HSEsol run on SrBiSbO6 [#149], under 20 GPa finished: calculated smallest direct gap = 3.776 eV
MACE-MPA-0 (machine-learned potential) run on NaCaNbBiO6 [F-43m] finished: energy of formation = -2.1 eV/atom
PBEsol run on RuCo2Ni2Si10 [#107], under 12 GPa finished: lattice constant a = 3.705 Å, lattice constant c = 27.00 Å, density = 5.530 g/cm³, mean distance to the nearest neighbour = 2.266 Å, shortest distance from Si to its first shell of neighbours = 2.234 Å, longest distance from Si to its first shell of neighbours = 2.655 Å
PBE run on HfTa3C4 [#221] finished: density of states within about 0.2 eV of the Fermi level = 0.286 states/eV per atom